Simulation summary

| formula | case | theory | remark | result |
|---|---|---|---|---|
| hydroxylated m-ZrO2(-111) surface with terminal OH, bridging OH and H2O coverages of 2.3, 2.3 and 2.3 nm⁻² | surface Zr atom (bonded to 6 O and H; 2.0 Å below the adsorbate-free surface's top heavy atom) beside the adsorbed product of the step O-H* + SiH3(NiPr2) → O-SiH3* + HNiPr2, 0.75 nm⁻² coverage | HSE06 ΔSCF on r²SCAN+rVV10 geometries | its lab check passed, but had no case like this; its calibration, in a metal, may not carry over; the product may have lower forms; less sure for a transition metal in a compound | Zr 3d5/2 core-level binding energy (CLBE, from the surface's pre-adsorption vacuum level, aligned to one measured peak) 186.47 eV |
| the reaction Rh(cod)* + O* → Rh(cyclo[CCH2CH2CHCHCH2CH2CH])* + OH* on Rh(100) | cod: 1,5-cyclooctadiene | rev-vdW-DF2 | - | C-H separation at the saddle point for the dissociating bond 1.34 Å; H-O bond length in the transition state (forming bond) 1.36 Å; transition-state imaginary-mode wavenumber with immobile slab atoms, sign dropped 1341 cm-1; total net Bader charge of the adsorbed species in the TS geometry -0.45 e; ZPE difference between transition state and initial state -0.18 eV |